DFT results

AlN (space group F-43m), -1.6% biaxial strain in the (110) plane by DFT (PBE) -> calculated density 3.271 g/cc, mean nearest-neighbour distance 1.884 Å, minimum first-shell coordination distance d$_{min}$ of N 1.884 Å, largest N–ligand distance in the first coordination shell 1.897 Å, out-of-plane strain normal to (110) 0.821 % [experiment: unstrained AlN (hexagonal, P63mc): density 3.25 g/cm³ (293 K)]
GeHfO$_6$SnZr (space group R3m, #160) by DFT (PBE) -> calculated density 6.260 g/cc, mean nearest-neighbour distance 2.041 Å, lattice parameter a 5.875 Å, lattice parameter c 14.83 Å, average distance from the Ge site to its 3 nearest neighbors 2.015 Å
spinel Co$_3$S$_4$ by DFT (PBEsol) -> calculated density 5.292 g/cc, mean nearest-neighbour distance 2.130 Å, lattice parameter a 9.149 Å, average distance from the S site to its 4 nearest neighbors 2.192 Å [experiment: density 4.8772 g/cm³ (linnaeite, spinel type, 298 K, X-ray diffraction), a = 9.36 Å (spinel)]
MnRu (space group Pm-3m, #221) by DFT (PBE) -> calculated density 9.681 g/cc, mean nearest-neighbour distance 2.590 Å, lattice parameter a 2.991 Å, average distance from the Mn site to its 8 nearest neighbors 2.590 Å
NTi, -3% biaxial strain in the (001) plane by DFT-LDA -> calculated density 5.921 g/cc, mean nearest-neighbour distance 2.026 Å, minimum first-shell coordination distance d$_{min}$ of N 2.026 Å, largest N–ligand distance in the first coordination shell 2.114 Å, out-of-plane strain normal to (001) 1.221 % [experiment: unstrained NTi (face-centred cubic, Fm-3m): density 5.4 g/cm³ (298 K)]
SeTe$_3$V$_2$ (space group P3m1, #156) by rev-vdW-DF2 -> calculated density 6.517 g/cc, mean nearest-neighbour distance 2.634 Å, lattice parameter a 3.516 Å, lattice parameter c 13.41 Å, average distance from the V site to its 6 nearest neighbors 2.653 Å
CGa$_2$O (space group P-6m2, #187) by DFT (PBE) -> calculated density 5.771 g/cc, mean nearest-neighbour distance 2.037 Å, lattice parameter a 3.528 Å, lattice parameter c 4.470 Å, average distance from the Ga site to its 5 nearest neighbors 2.116 Å
InO$_6$ScY$_2$ (space group R3, #146) by r2SCAN meta-GGA -> calculated density 5.420 g/cc, mean nearest-neighbour distance 2.131 Å, lattice parameter a 5.610 Å, lattice parameter c 14.62 Å, average distance from the Y site to its 6 nearest neighbors 2.294 Å
Si$_2$Sr (space group P6/mmm, #191) by DFT (PBEsol) -> calculated density 3.615 g/cc, mean nearest-neighbour distance 2.669 Å, lattice parameter a 4.091 Å, lattice parameter c 4.558 Å, average distance from the Sr site to its 12 nearest neighbors 3.282 Å [experiment: Si2Sr (phase not stated): density 3.35 g/cm³ (cubic)]
Mo4AlSe8 (space group F-43m) by DFT (PBEsol) -> calculated density 6.671 g/cc, mean nearest-neighbour distance 2.435 Å, lattice parameter a 10.12 Å, average distance from the Al site to its 4 nearest neighbors 2.399 Å
Mn₃ZnC (space group No. 221) by DFT (PBEsol) -> calculated density 7.380 g/cc, mean nearest-neighbour distance 2.053 Å, lattice parameter a 3.791 Å, average distance from the Mn site to its 2 nearest neighbors 1.896 Å [experiment: a = 3.93 Å (perovskite)]
cubic CdF$_2$ by DFT (PBE) -> calculated density 6.034 g/cc, mean nearest-neighbour distance 2.378 Å, lattice parameter a 5.491 Å, average distance from the Cd site to its 8 nearest neighbors 2.378 Å [experiment: density 6.33 g/cm³ (298 K), a = 5.39 Å (cF12)]
RuV3O8 (space group Cmmm) by DFT (PBEsol) -> calculated density 5.452 g/cc, mean nearest-neighbour distance 1.899 Å, lattice parameter a 6.472 Å, b lattice parameter 6.526 Å, lattice parameter c 5.508 Å, average distance from the Ru site to its 6 nearest neighbors 1.972 Å
AlGaN$_2$ (space group R3m, #160) by DFT (PBEsol) -> calculated density 4.731 g/cc, mean nearest-neighbour distance 1.906 Å, lattice parameter a 3.140 Å, lattice parameter c 15.38 Å, first-shell ⟨d⟩ at the Ga site 1.937 Å
SnCuO2 (space group P4/nmm) by rev-vdW-DF2 -> calculated density 5.448 g/cc, mean nearest-neighbour distance 2.105 Å, lattice parameter a 3.832 Å, lattice parameter c 8.892 Å, average distance from the Cu site to its 4 nearest neighbors 1.964 Å
Pb$_2$SSe (space group P4mm, #99) by rev-vdW-DF2 -> calculated density 7.800 g/cc, mean nearest-neighbour distance 3.003 Å, lattice parameter a 4.285 Å, lattice parameter c 6.094 Å, average distance from the Pb site to its 3 nearest neighbors 3.021 Å
HfGeSi2O8 (space group P2/m) by DFT (PBE) -> calculated density 6.282 g/cc, mean nearest-neighbour distance 1.844 Å, lattice parameter a 4.453 Å, b lattice parameter 2.887 Å, lattice parameter c 8.950 Å, lattice angle β of the conventional cell 90.89 °
AgIn$_2$ (space group R3m, #160) by DFT (PBE) -> calculated density 7.943 g/cc, mean nearest-neighbour distance 2.960 Å, lattice parameter a 3.415 Å, lattice parameter c 20.95 Å, average distance from the Ag site to its 6 nearest neighbors 2.961 Å
Sr2TiMnO6 (space group Fm-3m), -2.4% biaxial strain in the (001) plane by DFT-LDA -> calculated density 5.849 g/cc, mean nearest-neighbour distance 1.996 Å, minimum first-shell coordination distance d$_{min}$ of Ti 1.889 Å, largest Ti–ligand distance in the first coordination shell 1.971 Å, out-of-plane strain normal to (001) 1.905 %
Au$_3$Bi (space group Fm-3m, #225) by DFT (PBEsol) -> calculated density 16.66 g/cc, mean nearest-neighbour distance 2.959 Å, lattice parameter a 6.833 Å, average distance from the Au site to its 8 nearest neighbors 2.959 Å
AlBN2 (space group R3m) by DFT (PBEsol) -> calculated density 3.333 g/cc, mean nearest-neighbour distance 1.642 Å, lattice parameter a 2.847 Å, lattice parameter c 14.01 Å, average distance from the Al site to its 4 nearest neighbors 1.824 Å
Hg$_4$Se$_3$Te (space group P3m1, #156) by DFT (PBEsol) -> calculated density 7.960 g/cc, lattice parameter a 4.413 Å, average distance from the Hg site to its 4 nearest neighbors 2.705 Å
F$_2$LuN$_2$Nb (space group P-4m2, #115) by DFT (PBE) -> calculated density 7.630 g/cc, mean nearest-neighbour distance 2.053 Å, lattice parameter a 3.629 Å, lattice parameter c 5.518 Å, average distance from the Nb site to its 4 nearest neighbors 2.044 Å
B$_2$N$_3$Sb (space group Amm2, #38) by rev-vdW-DF2 -> calculated density 4.795 g/cc, mean nearest-neighbour distance 1.558 Å, lattice parameter a 5.401 Å, b lattice parameter 2.670 Å, lattice parameter c 17.81 Å, average distance from the Sb site to its 3 nearest neighbors 2.354 Å